[r2SCAN] fergusonite-type europium tantalate: constant-volume specific heat capacity at 298 K = 0.290 kJ/(kg K)
[r2SCAN] ZnAlON (Pmc21): elastic compliance S11 at 0 K = 4.03 1/TPa, elastic compliance S22 at 0 K = 4.88 1/TPa, elastic compliance S33 at 0 K = 4.05 1/TPa, elastic compliance S12 at 0 K = -1.39 1/TPa, elastic compliance S13 at 0 K = -0.71 1/TPa, elastic compliance S23 at 0 K = -1.39 1/TPa
[r²SCAN+rVV10] Cs1 Gd1 Te4 (P4/nbm), T = 300 K: third-order force as a percentage of the second-order force for classical thermal displacements = 22, four-phonon percentage of the total scattering rate of heat-carrying phonons = 7, coherences' conductivity κC as a percentage of total lattice thermal conductivity = 8
[r2SCAN] Nb3 Si2 (P4/mbm): highest phonon frequency ω_max = 472 cm^-1, mean vibrational frequency = 250 cm^-1, Debye temperature θD from the average phonon frequency = 479 K, largest gap in the vibrational density of states (VDOS) = 92 cm^-1, zero-point energy (ZPE) = 46.4 meV per atom, constant-volume specific heat capacity at 298 K = 0.325 kJ/(kg K)